hybrid DFT (HSE06) gives Nd₅As₂O₁₀Cl (space group C2/m, #12) (remark: 4f levels left out) a calculated smallest valence-to-conduction band separation at the same k-point of 4.50 eV.
hybrid DFT (HSE06) predicts that Zn₄O(AsO₄)₂ (space group P2₁/c, #14) has a calculated smallest valence-to-conduction band separation at the same k-point of 3.80 eV and a calculated electronic band gap Eg with SOC included of 3.80 eV.
hybrid DFT (HSE06) gives PuO(OH) (space group P2₁/m, #11) a calculated smallest valence-to-conduction band separation at the same k-point of 2.91 eV.
hybrid DFT (HSE06) gives AgTiO(AsO₄) (space group C2/c, #15) a calculated smallest valence-to-conduction band separation at the same k-point of 3.08 eV and a calculated electronic band gap Eg with SOC included of 3.03 eV.
hybrid DFT (HSE06) gives C₁₅H₁₅F₂NO₃ (space group P1̄, #2) a calculated smallest valence-to-conduction band separation at the same k-point of 3.78 eV and a calculated electronic band gap Eg with SOC included of 3.76 eV.
hybrid DFT (HSE06) predicts that Co2PuBr8 (space group C2/m) has a calculated smallest valence-to-conduction band separation at the same k-point of 1.17 eV.
hybrid DFT (HSE06) gives Sr2AuAs (space group Amm2) a calculated smallest valence-to-conduction band separation at the same k-point of 0.16 eV and a calculated electronic band gap Eg with SOC included of 0.00 eV.
hybrid DFT (HSE06) gives CdMnS₂ (space group P3m1, #156) a calculated smallest valence-to-conduction band separation at the same k-point of 2.85 eV.
hybrid DFT (HSE06) gives CsRbCaH₄ (space group I4mm, #107) a calculated smallest valence-to-conduction band separation at the same k-point of 4.19 eV and a calculated electronic band gap Eg with SOC included of 4.18 eV.
hybrid DFT (HSE06) gives Ba₂Sc₂O₅ (space group C2/c, #15) a calculated smallest valence-to-conduction band separation at the same k-point of 4.79 eV and a calculated electronic band gap Eg with SOC included of 4.74 eV.
hybrid DFT (HSE06) predicts that K₂LaCl₅ (space group Pnma, #62) has a calculated smallest valence-to-conduction band separation at the same k-point of 6.30 eV and a calculated electronic band gap Eg with SOC included of 6.17 eV.
hybrid DFT (HSE06) predicts that CsLiCaCl₄ (space group P2₁/m, #11) has a calculated smallest valence-to-conduction band separation at the same k-point of 6.51 eV and a calculated electronic band gap Eg with SOC included of 6.50 eV.